Computed values

| crystal | symmetry | case | theory | remark | lowest optical phonon at the zone centre (negative if imaginary) [cm⁻¹] |
|---|---|---|---|---|---|
| Cu$_{3}$VO$_{3}$Te | #160 | - | r2SCAN | - | -79.81 |
| Ti$_{4}$PtZn | #65 | - | PBEsol | - | 49.63 |
| MgPb$_{2}$SnTe$_{4}$ | #10 | - | r2SCAN | - | 29.89 |
| NaBiTi2O6 | R3 | - | SevenNet-0 (machine-learned potential) | - | 102.7 |
| Pt$_{2}$Cu$_{2}$Al | #139 | - | PBEsol | - | 77.55 |
| KGeSb | P3m1 | - | MACE-MPA-0 (machine-learned potential) | - | 79.53 |
| V$_{5}$Ni | #10 | (001) in-plane biaxial strain of +1.5% | PBEsol | doubtful: it relaxed to a cell whose proportions differ from the given one's by over 8% | 140.5 |
| Ti$_{2}$Si$_{3}$C$_{5}$ | #156 | - | MACE-MPA-0 (machine-learned potential) | - | 100.5 |